{"formula": "clean (0001) surface of hexagonal La2O3", "case": "surface O atom (bonded to 4 La; 0.8 Å below the adsorbate-free surface's top heavy atom; one of 3 alike) beside the adsorbed product of the step HfCl4 → HfCl3* + Cl*, θ = 0.83 nm⁻²", "xc": "PBEsol ΔSCF on r2SCAN+rVV10 geometries", "remark": "its lab check passed, but had no case like this; the product may have lower forms; a little less sure, as it converged slowly", "O 1s BE (vs. E_vac of the adsorbate-free surface, one-point calibration to experiment) [eV]": 533.33}
{"formula": "surface-hydroxylated m-HfO2(001) (7.6 OH_br/nm²)", "case": "surface O atom (bonded to 2 Hf, and to Mo of the adsorbate; 0.9 Å below the adsorbate-free surface's top heavy atom) beside the adsorbed product of the step O-H* + MoO2Cl2 → O-MoO2Cl* + HCl, θ = 0.95 nm⁻²", "xc": "PBEsol ΔSCF on r2SCAN+rVV10 geometries", "remark": "its lab check passed, but had no case like this; the product may have lower forms", "O 1s BE (vs. E_vac of the adsorbate-free surface, one-point calibration to experiment) [eV]": 534.85, "binding energy offset of the oxygen 1s photoemission peak from the substrate's own peak [eV]": -0.56}
{"formula": "bare, unpassivated (001) surface of the C54 polymorph of TiSi2", "case": "O atom (bonded to C, and to Ti of the surface) of intact adsorbed acetylacetone (enol), θ = 0.64 nm⁻²", "xc": "PBEsol ΔSCF on r2SCAN+rVV10 geometries", "remark": "its lab check passed, but had no case like this; the thin slab distorts; the surface is metastable, as it has a lower form", "O 1s binding energy (referenced to the Fermi level, calibrated to one measured line) [eV]": 531.57}
{"formula": "bare amorphous InGaZnO4", "case": "surface O atom (bonded to 3 Zn, and to Ga of the adsorbate; 1.6 Å below the adsorbate-free surface's top heavy atom) beside intact adsorbed GaEt3, coverage 0.86 per nm²", "xc": "HSE06 ΔSCF on r2SCAN+rVV10 geometries", "remark": "its lab check passed, but had no case like this; one small patch, and a learned potential made the glass; partly dissociated, with a bond stretched by over 18%; at best metastable, as a reacted form is lower", "O 1s BE (vs. E_vac of the adsorbate-free surface, one-point calibration to experiment) [eV]": 536.40, "binding energy offset of the oxygen 1s photoemission peak from the substrate's own peak [eV]": 0.36}